Calculated properties

MoN in Pnma, Au migration by the vacancy mechanism, on Mo's site, paired with a vacancy of Mo, axes b < c < a by r2SCAN (remark: a structure wasn't relaxed in its final electronic state) → Bader charge of Au in the lowest-energy configuration 0.40 e, magnetic moment of Au in the lowest-energy state 0 μ_B, defect relaxation volume in the ground state 2.6 Å3, d_min(Au-N) in the lowest-energy configuration 2.01 Å